First-principles data

* a bilayer of GaSe-type GaInS2 (S-Ga-In-S from the bottom) on PtSe2 midway between AbC AccA and AbC BaaB stacking, sites lettered from the bottom, anions in capitals, strained to a common lattice: optB86b-vdW (remark: not checked against measurements) electrostatic potential difference (vacuum above minus vacuum below) -271.5 mV
* monolayer PtSSe on monolayer ZrS2, Se-Pt-S from the bottom, in the stacking halfway between AbC AcB and AbC BaC, stacking order: bottom → top, anions: uppercase, in-plane lattices: strained to match: optB86b-vdW (remark: not checked against measurements) electrostatic potential difference (vacuum above minus vacuum below) -661.0 mV
* ZrSSe (Se-Zr-S from the bottom) on PtSe2 bilayer with the PtSe2 layer on AbC and the ZrSSe layer on BcA sites, stacking order: bottom → top, anions: uppercase, in-plane lattices: strained to match: optB86b-vdW (remark: not checked against measurements) electrostatic potential difference (vacuum above minus vacuum below) 1.6 mV, wavenumber of the rigid-layer shear mode 12.3 cm^-1, interlayer breathing mode frequency in the rigid-layer approximation 30.3 cm^-1
* parallel bilayer of GaSe-type AlSe on SnS2 in AbC CaaC stacking, stacking order: bottom → top, anions: uppercase, in-plane lattices: strained to match: optB86b-vdW (remark: not checked against measurements) electrostatic potential difference (vacuum above minus vacuum below) 28.9 mV
* a bilayer of boron phosphide on MoSSe (Se-Mo-S from the bottom) in AbA Bc stacking, sites lettered from the bottom, anions in capitals, strained to a common lattice: HSE06-D3(BJ) on r2SCAN+rVV10 geometries (remark: not checked against measurements) electrostatic potential difference (vacuum above minus vacuum below) -609.8 mV
* bilayer of PtSSe (S-Pt-Se from the bottom) on HfS2 in AbC AcB stacking, stacking order: bottom → top, anions: uppercase, in-plane lattices: strained to match: optB86b-vdW (remark: not checked against measurements) electrostatic potential difference (vacuum above minus vacuum below) 640.4 mV, wavenumber of the rigid-layer shear mode 15.2 cm^-1, interlayer breathing mode frequency in the rigid-layer approximation 30.5 cm^-1
* In2S3/In2S3 bilayer with α-In2Se3-type layers, octahedral sides outward and stacking sequence AcBbA BcCaB, in-plane lattice strained -4% along both axes, site letters run upward, cations lowercase and anions uppercase: HSE06-D3(BJ) on r2SCAN+rVV10 geometries (remark: not checked against measurements; a layer's own planes slip at some shifts, so it may keep its form only by symmetry) electrostatic potential difference (vacuum above minus vacuum below) 3.4 mV
* bilayer of GaSe-type GaInSe2 (Se-Ga-In-Se from the bottom) on GaSe-type GaInSe2 (Se-In-Ga-Se from the bottom) in AbbA BccB stacking, registry given bottom first, anions in caps: HSE06-D3(BJ) on r2SCAN+rVV10 geometries (remark: not checked against measurements) electrostatic potential difference (vacuum above minus vacuum below) -12.1 mV